Simulation summary

monoclinic Sn$_9$Bi$_6$OSe$_2$ (space group Cm) / r2SCAN meta-GGA / magnetic moment 0.00 Bohr magnetons per atom
trigonal Nb$_2$Ru (space group P$\bar{3}$m1) / r2SCAN meta-GGA / magnetic moment 0.00 Bohr magnetons per atom
Ba5Ag2As2S (space group C2/m) / r2SCAN+rVV10 / magnetic moment 0.00 Bohr magnetons per atom
triclinic Rb$_3$Rh$_3$Sn$_4$O$_{14}$ (space group P1) / r2SCAN meta-GGA / magnetic moment 0.00 Bohr magnetons per atom
Pt8AsTe7 (space group R3m) / r2SCAN meta-GGA / magnetic moment 0.00 Bohr magnetons per atom
rhombohedral Li$_3$Zr$_{12}$O$_8$N$_8$ (space group R$\bar{3}$m) / r2SCAN meta-GGA / magnetic moment 0.00 Bohr magnetons per atom
monoclinic Na$_5$Ca$_7$Co$_4$N$_{12}$ (space group C2) / r2SCAN meta-GGA / magnetic moment 0.00 Bohr magnetons per atom
tetragonal zinc difluoride / r2SCAN meta-GGA / magnetic moment 0.00 Bohr magnetons per atom
Zr4Mn3Fe3Pd2 (space group P-6m2) / r2SCAN meta-GGA / magnetic moment 1.13 Bohr magnetons per atom
tetragonal Nb$_2$ReRuAu$_2$ (space group P4mm) / r2SCAN meta-GGA (remark: the magnetic order is undecided) / magnetic moment 0.10 Bohr magnetons per atom
triclinic V$_4$W$_3$MoO$_{22}$ (space group P1) / r2SCAN+rVV10 / magnetic moment 0.00 Bohr magnetons per atom
hexagonal NdSiC$_6$ (space group P6/mmm) / r2SCAN+D4 (remark: 4f moments left out) / magnetic moment 0.00 Bohr magnetons per atom
Ti2Fe3Si (space group P63/mmc) / r2SCAN meta-GGA / magnetic moment 0.67 Bohr magnetons per atom
orthorhombic Cs$_3$Ca$_8$Ni$_8$Ru$_{16}$Si$_8$P$_{16}$ (space group Immm) / r2SCAN meta-GGA / magnetic moment 0.00 Bohr magnetons per atom
monoclinic Y$_4$Hf$_5$N$_{10}$ (space group Cm) / r2SCAN meta-GGA / magnetic moment 0.00 Bohr magnetons per atom
rhombohedral HfTi$_3$C$_4$ (space group R$\bar{3}$m) / GGA-PBEsol / magnetic moment 0.00 Bohr magnetons per atom
tetragonal Ca$_3$Sn$_2$Se$_5$ (space group I4/mmm) / r2SCAN+rVV10 / magnetic moment 0.00 Bohr magnetons per atom
CsAgZrS3 (space group P21/m) / r2SCAN+rVV10 / magnetic moment 0.00 Bohr magnetons per atom
rhombohedral V$_3$N$_2$ (space group R$\bar{3}$c) / r2SCAN meta-GGA / magnetic moment 0.00 Bohr magnetons per atom
full-Heusler ScPd$_2$Sn / r2SCAN meta-GGA / magnetic moment 0.00 Bohr magnetons per atom
cubic Sr$_8$O$_7$ (space group Fm$\bar{3}$m) / r2SCAN meta-GGA / magnetic moment 0.00 Bohr magnetons per atom
cubic Mg$_{12}$Zn$_3$TcTe$_{16}$ (space group I$\bar{4}$3m) / r2SCAN meta-GGA (remark: the magnetic order is undecided) / magnetic moment 0.16 Bohr magnetons per atom
hexagonal Co$_2$TiSi (space group P6$_3$/mmc) / r2SCAN meta-GGA / magnetic moment 0.00 Bohr magnetons per atom; vs experimental value: Co2TiSi (phase not stated): saturation moment per atom 0.49 μB (5 K, SQUID magnetometry)
tetragonal CaZrP$_2$ (space group I4$_1$/amd) / r2SCAN meta-GGA / magnetic moment 0.00 Bohr magnetons per atom
Sc3InO6 (space group Ia-3) / r2SCAN meta-GGA / magnetic moment 0.00 Bohr magnetons per atom
monoclinic IrBiSb (space group P2$_1$/c) / r2SCAN+rVV10 / magnetic moment 0.00 Bohr magnetons per atom
cubic Ag$_2$AuAl (space group F$\bar{4}$3m) / r2SCAN meta-GGA / magnetic moment 0.00 Bohr magnetons per atom
triclinic HgZn$_3$Ga$_2$Al$_2$As$_4$S$_4$ (space group P1) / r2SCAN meta-GGA / magnetic moment 0.00 Bohr magnetons per atom
RbSbO3 (space group Pnn2) / r2SCAN+rVV10 / magnetic moment 0.00 Bohr magnetons per atom
cubic Nb$_4$Os$_4$SnSb$_3$ (space group P$\bar{4}$3m) / r2SCAN meta-GGA / magnetic moment 0.00 Bohr magnetons per atom
monoclinic CoSc$_9$Ga$_2$Ta$_3$Nb$_9$O$_{48}$ (space group P2) / r2SCAN meta-GGA / magnetic moment 0.00 Bohr magnetons per atom
orthorhombic CaMn$_2$O$_4$ (space group Fdd2) / r2SCAN+U / magnetic moment 0.00 Bohr magnetons per atom